{"formula": "SrLaCo2O5", "sg": "P4/mmm", "xc": "HSE06", "mean density of states in a window of roughly ±0.4 eV centred on EF [states/eV per atom]": 0.056, "DOS spin polarization near EF [%]": 17.43, "max. atomic spin moment ms [μ_B]": 2.829}
{"formula": "Sn6Se5", "sg": "C2/m", "xc": "PBEsol", "mean density of states in a window of roughly ±0.4 eV centred on EF [states/eV per atom]": 0.347}
{"formula": "V-W compound V4W5", "sg": "C2/m, monoclinic", "case": "(010) surface, t_film = 8.6 Å", "xc": "r²SCAN+SOC", "mean density of states in a window of roughly ±0.2 eV centred on EF [states/eV per atom]": 0.864}
{"formula": "HfZr6N7", "sg": "C2/m", "case": "neutral O interstitial, 28-atom cell", "xc": "PBEsol", "mean density of states in a window of roughly ±0.4 eV centred on EF [states/eV per atom]": 0.278}
{"formula": "Mg-Pt-Ni compound MgPt2Ni", "sg": "P4/mmm, tetragonal", "case": "neutral missing nickel atom (V_Ni), 32 atoms per supercell", "xc": "HSE06", "max. atomic spin moment ms [μ_B]": 1.403}
{"formula": "Sr-Cu-Sn compound Sr3Cu2Sn4", "sg": "C2/m, monoclinic", "case": "(110) surface, t_film = 8.5 Å", "xc": "r2SCAN", "mean NN distance [angstrom]": 2.767, "z_max − z_min of the slab's atomic positions [angstrom]": 7.238, "shortest nearest-neighbor distance [angstrom]": 2.515}
{"formula": "NaGaSi (sodium gallium silicide)", "sg": "P63/mmc, hexagonal", "xc": "HISS", "calculated smallest valence-to-conduction band gap at the same k-point [eV]": 0.996}
{"formula": "Y2GaGe2 (yttrium gallium germanide)", "sg": "C2/m, monoclinic", "xc": "WC", "calculated band gap [eV]": 0.00}
{"formula": "IrPt2AgO6 (iridium platinum silver oxide)", "sg": "R3, rhombohedral", "xc": "PBEsol", "ΔHf [eV/atom]": -0.34}
{"formula": "Au6In2BiSb3 (gold indium bismuth antimonide)", "sg": "Pm, monoclinic", "xc": "PET-OMat-S (machine-learned potential)", "isotropic shear modulus μ (Hill approximation) [GPa]": 13.73, "E_Hill [GPa]": 38.78, "highest Γ-point phonon frequency of the simulation cell [cm^-1]": 160.0, "mixing energy relative to Au3InBi2 and Au3InSb2 in the Cmcm structure [meV/atom]": -0.809, "Voigt-Reuss-Hill Poisson ratio ν_VRH": 0.412, "vL (polycrystal) [km s⁻¹]": 2.855}
{"formula": "La3Sb (lanthanum antimonide)", "sg": "Pm-3m, cubic", "case": "(111) surface, t_film = 8.5 Å", "xc": "HSE06", "mean density of states in a window of roughly ±0.2 eV centred on EF [states/eV per atom]": 1.133}
{"formula": "modified spinel Mg2O4Si", "case": "bismuth-for-silicon substitution (Bi_Si), substitution level 1/4", "xc": "HSE06", "a [angstrom]": 5.783, "b-axis lattice constant [angstrom]": 11.88, "cell length c [angstrom]": 8.419, "average distance from the impurity site to the 4 nearest atoms [angstrom]": 2.073, "volumetric strain based on volume per atom [%]": 7.464}
{"formula": "rhombohedral CdO3Sn", "case": "ruthenium-for-tin substitution (Ru_Sn), substitution level 1/8", "xc": "PBEsol", "net μ_spin per cell [μ_B]": 2.073, "max. atomic spin moment ms [μ_B]": 1.474}
{"formula": "BaWO4 (barium tungsten oxide)", "sg": "C2/c, monoclinic", "case": "cobalt-for-tungsten substitution (Co_W), substitution level 1/4", "xc": "HSE06", "calculated maximum gap around the Fermi energy [eV]": 2.206, "calculated energy gap between occupied and unoccupied states [eV]": 2.206, "net μ_spin per cell [μ_B]": 3, "max. atomic spin moment ms [μ_B]": 1.852}
{"formula": "Hf2PSe", "sg": "R3m", "case": "(11-20) surface, 3.6 Å film", "xc": "vdW-DF3-opt2", "work function [eV]": 4.34}
{"formula": "BrI", "sg": "Cmcm, orthorhombic", "xc": "r²SCAN+D3(BJ)", "hole effective mass mh* harmonically averaged over directions [m_e]": 1.328, "isotropic shear modulus μ (Hill approximation) [GPa]": 4.94, "E_Hill [GPa]": 12.73, "Voigt-Reuss-Hill Poisson ratio ν_VRH": 0.288}